Computed values

## bare TiN(100) vs. amorphous SiO2 (4.1 OH nm⁻²), initial uptake of MoOCl4 after the inhibitor trimethoxy(propyl)silane (100 Pa; a full layer wherever it stays), gas-phase precursor at a pressure of 10 Pa
transition-state theory on optB88-vdW//r²SCAN+rVV10 (no better than guessing on published processes) results
remark: r2SCAN+rVV10 missed its lab check on sticking probabilities; first steps on ideal surfaces, not a film's selectivity; one patch of a glass that a learned potential made; the slab has a lower form; this approach missed its lab check on selectivity; uptake on TiN(100) may be too high
base-10 logarithm of the TiN(100)-to-SiO2 uptake rate ratio at 250 °C: 17.4
base-10 logarithm of the TiN(100)-to-SiO2 uptake rate ratio at 400 °C: 14.6
base-10 logarithm of the TiN(100)-to-SiO2 uptake rate ratio at 550 °C: 2.4